{"formula": "wurtzite aluminum nitride", "case": "nearest-neighbor Ga(Al)–Ca(Al) pair, charge +1, spin 1, about C1 symmetry, nucleus: N with 3 Al at 1.91 to 1.94 Å and 1 Ca at 2.23 Å, 3.75 Å from the atom with the most spin", "xc": "r2SCAN on HSE06 geometries", "e²Qq/h (¹⁴N) [MHz]": 4.67, "site spin magnetisation (Voronoi-cell integration) [electrons]": 0.688}
{"formula": "wurtzite GaN", "sg": "P63mc", "case": "Ca on Ga's site next to Sn on Ga's site, charge +1, spin 1/2, about C1 symmetry, nucleus: N with 3 Ga at 1.95 to 1.99 Å and 1 Ca at 2.24 Å, with the most spin", "xc": "r2SCAN on HSE06 geometries", "e²Qq/h (¹⁴N) [MHz]": 2.67, "site spin magnetisation (Voronoi-cell integration) [electrons]": 0.636}
{"formula": "β-Si3N4", "sg": "P63/m", "case": "Mg on Si's site next to interstitial O, charge -1, spin 1/2, about Cs symmetry, nucleus: N with 2 Si at 1.64 to 1.65 Å and 1 Mg at 1.91 Å, 3.89 Å from the atom with the most spin", "xc": "r2SCAN on HSE06 geometries", "e²Qq/h (¹⁴N) [MHz]": 1.57, "site spin magnetisation (Voronoi-cell integration) [electrons]": 0.016}